r2SCAN predicts that Er<sub>3</sub>Si<sub>5</sub> on GaSb(110) has an interface energy of -0.356 J/m². r2SCAN+rVV10 gives Pnma TiSi(110) on P-6m2 WC(10-10) a work of separation of 3.57 J/m², a shortest distance across of 1.85 Å and a contact potential of -1.36 eV. r2SCAN+rVV10 predicts that a film of hexagonal Mg(0001) on cubic NdB<sub>6</sub>(111) has a work of separation of 1.17 J/m², a shortest distance across of 2.40 Å and a contact potential of -0.205 eV. r2SCAN+rVV10 gives I222 Ag2BaSnS4(001) on Fm-3m RbBr(100) a work of separation of 0.279 J/m², a shortest distance across of 3.23 Å and an interface dipole of 0.689 eV. r2SCAN+rVV10 with HSE06 band edges gives rock-salt NdTe(100) on a hexagonal WS<sub>2</sub>(0001) substrate (remark: this method failed a lab check: a barrier's change between two metals on one substrate; 4f levels left out) an electron barrier of 0.432 eV and a hole barrier of 1.07 eV. r2SCAN+rVV10 predicts that a film of hexagonal AuSn(10-10) on hexagonal CrSb(10-10) has a work of separation of 1.91 J/m², a shortest distance across of 2.79 Å and a contact potential of -0.702 eV. r2SCAN+rVV10 gives a film of orthorhombic MoP<sub>2</sub>(111) on orthorhombic Sb<sub>2</sub>Se<sub>3</sub>(100) (remark: this method failed a lab check: work of separation) a work of separation of 0.957 J/m². the study of doping limits (r2SCAN, against HSE06's band edges) predicts that CaBe<sub>2</sub>As<sub>2</sub> (space group P-3m1) has a p-type doping limit above the valence-band top of -1.17 eV and a n-type doping limit below the conduction-band bottom of 0.14 eV. r2SCAN+rVV10 predicts that a film of cubic ZrN(100) on cubic SrTe(100) has a shortest distance across of 3.30 Å and an interface dipole of -0.253 eV. r2SCAN gives GaN covered by amorphous Al<sub>0.8</sub>Ca<sub>0.2</sub>O<sub>1.02</sub>N<sub>0.25</sub> (remark: a learned potential made the glass) an insulator density of 2.82 g/cm³ and an insulator's optical permittivity of 2.98. HSE06+SOC predicts that Ge/Ge<sub>0.65625</sub>Si<sub>0.34375</sub> on Si(001) has an electron barrier from the first layer into the second of -0.156 eV, a hole barrier from the first layer into the second of 0.369 eV, a theoretical first layer's gap of 0.455 eV and a theoretical second layer's gap of 0.668 eV. r2SCAN+rVV10 predicts that a film of orthorhombic PtSi(011) on fcc Al(100) has a work of separation of 2.07 J/m², a shortest distance across of 2.39 Å and a contact potential of 0.701 eV. r2SCAN+rVV10 predicts that P4/nmm SnO(001) on I4/mmm Ba2ZnN2(001) has a work of separation of 0.493 J/m², a shortest distance across of 3.75 Å and an interface dipole of 2.16 eV. r2SCAN+rVV10 with HSE06 band edges gives cubic FeSi(100)/cubic ZrO<sub>2</sub>(111), coincidence cell 2 a valence offset (film less substrate) of 2.66 eV and a conduction offset (film less substrate) of -0.878 eV. r2SCAN+rVV10 predicts that YVO<sub>4</sub>(100) with a Sn(100) overlayer (remark: this method failed a lab check: a work of adhesion's change between two substrates) has a work of separation of 0.480 J/m², a work of adhesion (at most twice the metal's surface energy) of 0.478 J/m² and a contact angle of 101 degrees. r2SCAN+rVV10 with HSE06 band edges predicts that C2/m TiO(201) on F-43m CdS(110) (remark: this method failed a lab check: a barrier's change between two metals on one substrate) has an electron barrier of 0.0965 eV and a hole barrier of 2.01 eV. r2SCAN+rVV10 predicts that a film of rhombohedral RhF<sub>3</sub>(01-12) on rhombohedral LaAlO<sub>3</sub>(0001) has a work of separation of 2.03 J/m², a shortest distance across of 1.91 Å and an interface dipole of 2.09 eV. r2SCAN+rVV10 with HSE06 band edges gives fcc Au(111) on a cubic MgTe<sub>2</sub>(100) substrate (remark: this method failed a lab check: a barrier's change between two metals on one substrate) an electron barrier of 1.02 eV and a hole barrier of 0.720 eV. HSE06+SOC gives GaN/Ga<sub>0.875</sub>In<sub>0.125</sub>N on Al<sub>0.1875</sub>Ga<sub>0.8125</sub>N(0001) (remark: this method failed a lab check: barrier for holes) a hole barrier from the first layer into the second of -0.164 eV. r2SCAN+rVV10 gives a film of monoclinic TiS<sub>3</sub>(10-1) on rutile CoF<sub>2</sub>(110) a work of separation of 0.375 J/m², a shortest distance across of 2.49 Å and an interface dipole of 0.0640 eV. r2SCAN+rVV10 with HSE06 band edges gives tetragonal BiOI(001)/cubic SrF<sub>2</sub>(110) a valence offset (film less substrate) of 1.87 eV and a conduction offset (film less substrate) of -5.19 eV. r2SCAN+rVV10 predicts that a film of tetragonal LuVO<sub>4</sub>(100) on tetragonal SnO<sub>2</sub>(110) has a work of separation of 1.60 J/m², a shortest distance across of 1.79 Å and an interface dipole of -0.609 eV. r2SCAN+rVV10 predicts that a film of tetragonal NbAs(103) on cubic Mg<sub>2</sub>Sn(111), coincidence cell 2 (remark: this method failed a lab check: work of separation) has a work of separation of 0.971 J/m². r2SCAN+rVV10 predicts that F-43m InSb(100) on C2/m Al2O3(100) has a work of separation of 0.305 J/m², a shortest distance across of 2.77 Å and an interface dipole of 0.572 eV.